Q: What does DFT-PBEsol give for ZnSiN2 (zinc silicon nitride) (space group R3m, No. 160)?
A: The C13 is 95.64 GPa, the C33 is 369.6 GPa and the C44 is 77.25 GPa.

Q: What does DFT-PBEsol give for InAlO3 (space group C2/m)?
A: The mean atomic volume is 10.9 Å³ per atom.

Q: What does DFT-PBEsol give for a C dopant on a N site (next to 1 Nb and 5 Zr) in Zr3NbN4 (space group Cmmm, No. 65) (1/16 substitution)?
A: The substitutional energy is 1.65 eV.

Q: What does PBE+D3(BJ)+U give for a sheet of SnCuO2 (space group P4mm) (2 layers) (remark: doubtful: the k-mesh, or the interpolation on it, may be too coarse)?
A: The near-Fermi-level density of states (DOS, window half-width ≈ 0.2 eV) is 0.367 states/eV per atom.

Q: What does HSE03 give for ZnCdHfSnO6 (space group R3, No. 146) (remark: doubtful: it includes the strain energy of another functional's geometry)?
A: The energy relative to the composition-weighted average of Zn2HfSnO6 and Cd2HfSnO6 in their R3 forms is 15.74 meV per atom.

Q: What does PBE+D3(BJ) give for a (11-20)-oriented surface of In3PAs2 (space group P3m1, No. 156) (film 4.3 angstroms in thickness) (remark: doubtful: it includes the strain energy of another functional's geometry)?
A: The surface formation energy is 0.61 J/m².

Task: estimate the DFT-PBEsol result for Cd2HgSeTe2 (space group P3m1, No. 156).
Answer: mean atomic volume 32.3 Å³ per atom

Task: estimate the HSE06@PBE result for a (10-10)-oriented surface of GaN (gallium nitride) (film 11.2 angstroms in thickness).
Answer: E_vac − E_VBM 6.52 eV
In the lab, GaN (P63mc) shows an ionisation energy of 7.5 eV (p-type; sum of electron affinity and band gap).